Computed values

a-SiO2 terminated by OH at an areal density of 4.1 nm⁻², band of the twist of CH2 bonded to C and N (mixed with the wag of CH2 bonded to C and N; one mode per cell) at the reacting site after the step O-H* + (O)2Hf(NEtMe)2* → (O)3Hf(NEtMe)* + HNEtMe (earlier: Hf(NEtMe)4 binds at O-H and loses NEtMe as HNEtMe, then the grafted group loses NEtMe as HNEtMe to another O-H), 1.5 nm² cell by DFT-PBEsol (remark: such values missed their lab check in r2SCAN+rVV10; one small patch, and a learned potential made the glass; the product may have lower forms) → harmonic vibrational wavenumber ν̃ 1283 1/cm
hydroxylated hexagonal La2O3(0001), with 10.0 OH per nm², band of the rock of CH3 bonded to Si (mixed with the antisymmetric Si-C stretch of CH3 bonded to Si; the lower in wavenumber of 2 such; 2 modes per cell) at the reacting site after the step O-H* + SiMe3(NMe2) → O-SiMe3* + HNMe2, 1.2 nm² cell by DFT-PBEsol (remark: such values missed their lab check in r2SCAN+rVV10; one of several forms of this termination; the product may have lower forms) → intensity-weighted average harmonic wavenumber 720 1/cm
GaAs (gallium arsenide), complex of substitutional Be on the Ga site and the Ga vacancy (Be_Ga–V_Ga), charge -1, Cs symmetry, local vibrational mode: the 3rd highest of 3 by HSE06 at r2SCAN's lattice (remark: the ground state's spin is unsure) → harmonic frequency calculated in the 64-atom host supercell with one k-point 446 1/cm
amorphous Si3N4 with 4.3 NH2 and 4.3 NH per nm², band of the rock of NH2 bonded to Si (4 modes per cell) at the reacting site after the step N-H* + SiMe3(NMe2) → N-SiMe3* + HNMe2, 1.2 nm² cell by r2SCAN+rVV10 (remark: such values missed their lab check in r2SCAN+rVV10; one small patch, and a learned potential made the glass; the product may have lower forms) → intensity-weighted average harmonic wavenumber 919 1/cm, harmonic frequency with H replaced by D 713 1/cm
ferroelectric orthorhombic hafnium oxide, complex of substitutional C on the O site and substitutional C on the O site (C_O–C_O), charge -2, at a 3-fold site of O and a 4-fold site of O, C1 symmetry, local vibrational mode: the 2nd highest of 2, an asymmetric Hf-C-Hf stretch by RPBE at r2SCAN's lattice (remark: its lab check passed, but had no case like this; may lie within the host's longitudinal optical band) → ω_harm 810 1/cm
bare Ru(0001) surface, band of the skeletal bend at C bonded to Ni, O and Ru (mixed with the skeletal bend at Ni bonded to three C and three Ru; skeletal bend at Ru bonded to C, Ni and 9 Ru; the higher in wavenumber of 2 such; 2 modes per cell) at the reacting site after the step Ni(CO)4 → Ni(CO)3* + CO*, 1.0 nm² cell by DFT-PBEsol (remark: such values missed their lab check in r2SCAN+rVV10; the product may have lower forms) → intensity-weighted average harmonic wavenumber 412 1/cm
bare (10-10) surface of AlN, band of the C-H stretch of CH3 bonded to N (the 2nd highest in wavenumber of 6 such; 2 modes per cell) at the reacting site after the step Hf(NMe2)4 → Hf(NMe2)3* + NMe2*, 0.9 nm² cell by HSE06-D3(BJ) (remark: the product may have lower forms) → intensity-weighted average harmonic wavenumber 3170 1/cm
bare Mo(110) surface, band of the bend of CH bonded to two C and Ru (mixed with the C-C stretch of CH bonded to two C and Ru; the 3rd highest in wavenumber of 6 such; 2 modes per cell) at the reacting site after the step RuCp2 → Ru(C5H5)* + C5H5*, 1.1 nm² cell by DFT-PBEsol (remark: such values missed their lab check in r2SCAN+rVV10; the product may have lower forms) → intensity-weighted average harmonic wavenumber 1035 1/cm
HfZrO4 [Pc], Ti on Hf's site next to interstitial H, polar orthorhombic phase, Hf and Zr in alternate (001) planes, charge 0, C1 symmetry, local vibrational mode: the highest of 3, mainly a stretch of O-H by HSE06 at r2SCAN's lattice → ω_harm 3686 1/cm
otherwise H-covered Si(110), band of the symmetric Ge-B stretch of BH2 bonded to two Ge (one mode per cell) at the reacting site after the step B2H6(g) → BH3* + BH3(g) (at two bonded surface atoms (bare Ge and bare Ge)), 1.3 nm² cell by r2SCAN+rVV10 (remark: the product may have lower forms) → harmonic vibrational wavenumber ν̃ 442 1/cm, harmonic frequency with H replaced by D 423 1/cm
bare (10-10) surface of GaN, band of the Si-N stretch of N bonded to three Ga and Si (mixed with the symmetric Ga-N stretch of N bonded to three Ga and Si; one mode per cell) at the reacting site after the step SiMe3(NMe2) → SiMe3* + NMe2*, 1.0 nm² cell by r2SCAN+rVV10 (remark: the product may have lower forms) → harmonic vibrational wavenumber ν̃ 766 1/cm
bare α-Al2O3(0001), band of the antisymmetric Mo-F stretch of F bonded to Mo (one mode per cell) at the reacting site after the step MoF6 → MoF5* + F*, 1.4 nm² cell by HSE06-D3(BJ) (remark: such values missed their lab check in r2SCAN+rVV10; the product may have lower forms; less sure, as it couples to atoms that were held) → harmonic vibrational wavenumber ν̃ 641 1/cm